DFT results

| Formula | Space group | Case | Method | Result |
|---|---|---|---|---|
| tetragonal Ni5ZrSc4(1 1 0) surface | P4/mmm | 6.6 Å thick | DFT-HSE06 | DOS near E_F (about ±0.2 eV) 0.500 states/eV per atom |
| CdHgS2 | R-3m | (10-10) surface, 7.1 Å film | DFT-HSE06 | calculated energy gap 1.2 eV |
| monoclinic Cr2NbSe6 | C2/m | - | DFT-HSE06 | total magnetic moment per atom 0.6 μB per atom |
| ScRhTe | F-43m | Ni substituting for Rh, 1 in 8 | DFT-HSE06 | calculated largest energy gap near the Fermi level 0.970 eV; calculated energy gap between occupied and unoccupied states 0.000 eV |
| CdIn2O4 | I41/amd | - | DFT-HSE06 | calculated largest energy gap near the Fermi level 2.530 eV; calculated energy gap between occupied and unoccupied states 2.530 eV |
| rhombohedral ordered Mg0.4Cd0.6S0.8Se0.2(11-20) surface | R3m | 4.1 Å thick | MS-PBEl | calculated energy gap 2.7 eV |
| rhombohedral Cu3Ag4 | R3m | neutral Ag_{i} defect, 28 atoms/cell | DFT-r2SCAN | DOS near E_F (about ±0.4 eV) 0.269 states/eV per atom |
| HfVO4 | Pmmm | - | DFT-r2SCAN | cell parameter a 3.115 Å; cell parameter along the b axis 6.554 Å; lattice constant c 6.620 Å; density 7.211 g cm⁻³; mean nearest-neighbour distance 1.972 Å; minimum nearest-neighbour distance 1.899 Å |
| SnLa2Se5 | - | (100)-cut slab, film thickness ~12 Å, plane indexed on the ordered lattice | DFT-PBEsol | DOS near E_F (about ±0.2 eV) 0.133 states/eV per atom |
| Ir3Co2 | R-3m | (10-11) surface, 4.6 Å film | DFT-r2SCAN | total magnetic moment per atom 1.2 μB per atom |
| InAl5PAs5 | Cm | - | PET-OMat-S (machine-learned potential) | formation enthalpy -0.4 eV per atom |
| chalcopyrite magnesium silicon phosphide | - | Sc_{Mg} defect, 1 in every 16 substituted | MACE-MPA-0 (machine-learned potential) | substitutional energy -0.4 eV |
| SnZrS2Te2 | - | Sb_{S} defect (next to 2 Sn and 1 Zr) in a sheet, 1 in every 12 substituted | DFT-r2SCAN | substitutional energy 1.7 eV |
| SrY2F8 | C2 | Cl substituting for F (site 3 of 4), 1 in 24 | DFT-HSE06 | cell parameter a 14.02 Å; cell parameter along the b axis 4.184 Å; lattice constant c 5.734 Å; mean dopant–neighbour distance over the 2 closest atoms 2.801 Å; per-atom volume change ΔV/V_0 5.481 % |
| tetragonal IrNbSr(1 0 0) surface | P4/nmm | 6.8 Å thick | DFT-HSE06 | DOS near E_F (about ±0.2 eV) 0.898 states/eV per atom |
| TaMo10 | C2/m | - | DFT-HSE06 | calculated energy gap 0.0 eV |